{"compound": "amorphous InGaZnO4 (cooled at 270 K/ps)", "system": "O atom (bonded to 3 In and 1 Zn; 2.56 Å from the defect) at an O vacancy holding two H (charge +2; as one H on metal and a hydroxyl; the missing O was bonded to 1 In, 1 Ga and 2 Zn; nearest metals Ga at 1.8 Å, Zn at 2.1 Å, In at 2.3 Å, Zn at 2.5 Å and Zn at 3.3 Å)", "method": "r2SCAN meta-GGA", "remark": "such values missed their lab check; a learned potential made the glass", "C_Q (e²qQ/h) of ¹⁷O [MHz]": 1.90, "EFG asymmetry parameter η": 0.57}
{"compound": "amorphous In2O3", "system": "O atom (bonded to 3 In at 2.02 to 2.09 Å), defect-free, quenched sample 3", "method": "r2SCAN with semicore states", "remark": "such values missed their lab check; a learned potential made the glass", "C_Q (e²qQ/h) of ¹⁷O [MHz]": 5.13}